Computed values

rhombohedral LaTlS$_{2}$ [R$\bar{3}$m]; r2SCANh; calculated energy band gap: 2.85 eV
chalcopyrite CdSiAs2 [I-42d]; r2SCAN+rVV10; ρ: 5.09 g cm⁻³; formation energy ΔE$_{cp}$ relative to the most competing phases: -49 meV per atom; E$_{coh}$ per atom: 3.26 eV per atom; vs measured: density = 5.12 g/cm³ (chalcopyrite, from lattice constants)
orthorhombic Fe$_{2}$TeO$_{6}$ [Pbcn]; r2SCAN+U; bulk elastic modulus: 201 GPa
monoclinic C$_{6}$H$_{8}$O$_{2}$N$_{3}$Cl [P2$_{1}$/c]; G0W0@r2SCAN; calculated G0W0+SOC direct band gap: 6.07 eV; calculated energy of the minimum direct gap above E$_{g}$ in G₀W₀ with SO coupling: 0.00 eV
orthorhombic Cu$_{4}$Te$_{3}$S [Pmn2$_{1}$]; r2SCAN+rVV10; net magnetic moment μ: 0.00 Bohr magnetons per atom
trigonal Ca$_{2}$MgC$_{3}$O$_{9}$ [P31c]; r²SCAN; net magnetic moment μ: 0.00 Bohr magnetons per atom
triclinic U$_{3}$O$_{10}$H$_{2}$ [P$\bar{1}$]; HSE; calculated E$_{g}$^dir: 4.08 eV
tetragonal MgCs$_{2}$H$_{4}$ [I4/mmm]; r²SCAN; ρ: 3.58 g cm⁻³; formation energy ΔE$_{cp}$ relative to the most competing phases: 6 meV per atom; E$_{coh}$ per atom: 2.10 eV per atom
HfCuGa [P63/mmc], (10-12) surface; r²SCAN; surface energy γ: 1.68 J/m²
orthorhombic BiMg$_{2}$N [Imma]; r2SCAN+rVV10; ρ: 6.21 g cm⁻³; formation energy ΔE$_{cp}$ relative to the most competing phases: 185 meV per atom; E$_{coh}$ per atom: 3.24 eV per atom; total density of states (TDOS) at E$_{F}$: 0.03 per eV per atom
trigonal Cu$_{2}$ScP$_{2}$ [P$\bar{3}$m1]; the RPA on a reaction (on r2SCAN's orbitals); energy released on reaction with solid S (RPA): 1.62 eV per S atom
Ba8As5H [I-4]; diffusion Monte Carlo on cohesion (with LDA's fixed nodes, against r2SCAN); diffusion Monte Carlo correction to the cohesive energy: -0.15 eV per atom